formula & space group & case & functional & remark & vacuum work function [eV] \\
\hline
orthorhombic FeB$_{4}$ & - & (010) slab, 13.2 Å film & PBEsol & - & 5.76 \\
YGa$_{2}$ & - & thin film exposing the (11-20) face, about 13 Å thick, with Pb for the outermost Ga & WC & - & 4.02 \\
SnSTe & P3m1 & sheet, 1 layer & rev-vdW-DF2 & doubtful & 5.71 \\
B20 PtAl & P213 & (001) surface, 4.9 Å film & r²SCAN & - & 4.71 \\
AgBiPCl & - & S substituting for P in a sheet, under +1% of biaxial strain in its plane, 11.1% S & WC & doubtful & 3.69 \\
MgLu & - & thin film exposing the (11-20) face, about 10 Å thick, with Sc for the outermost Lu & PW91 & - & 2.56 \\
millerite (NiS) & R3m & (11-20) slab, 14.1 Å film & PBEsol & - & 5.26 \\
cubic YSn$_{3}$ & Pm-3m & (111) slab, 8.0 Å film & r²SCAN & - & 3.95 \\
trigonal AgIn & P3m1 & (11-20) slab, 6.2 Å film & rSCAN & doubtful & 4.38 \\
orthorhombic Pt$_{2}$GeSi & Pmn2$_{1}$ & (100) slab, 5.5 Å film & PBE & - & 4.75 \\
orthorhombic Ta$_{2}$AsP & Imm2 & (010) slab, 5.0 Å film & optB88-vdW & - & 4.73 \\
trigonal TaNbN$_{2}$ & P-3m1 & (10-10) slab, 10.0 Å film & vdW-DF-cx & - & 4.37 \\
IrCo & P63/mmc & (10-10) surface, 9.2 Å film & PBE & not the ground state & 5.05 \\
In & - & (001) film, about 11 Å thick, with Al for the outermost In & PBEsol & - & 4.34 \\
orthorhombic PtNiSi$_{2}$ & Pmn2$_{1}$ & (100) slab, 5.2 Å film & PBEsol & - & 4.78 \\
tetragonal CoPtNi & P4/nmm & (100) slab, 6.6 Å film & PBE & - & 4.39 \\
Ta2TiVC4 & C2/m & (010) surface, 4.6 Å film & PBEsol & - & 4.12 \\
TiCo & Pm-3m & (110) surface, 12.5 Å film & PBEsol & - & 4.18 \\
GaTe & - & neutral tellurium antisite on the gallium site (TeGa) in a sheet, 36-atom cell & r²SCAN+D3(BJ) & doubtful & 4.95 \\
cubic CoPd & Fd-3m & (001) slab, 5.6 Å film & PBE & - & 4.77 \\
CoMnAs2 & Pmn21 & (100) surface, 3.4 Å film & PBE & - & 4.83 \\
B2 FeRh & - & (110) slab, 8.4 Å film & RPBE & - & 4.45 \\
orthorhombic HfTa$_{2}$C$_{3}$ & Immm & (001) slab, 9.6 Å film & PBEsol & - & 4.37 \\
NbP2 & C2/m & (100) surface, 15.4 Å film & LDA & - & 4.00 \\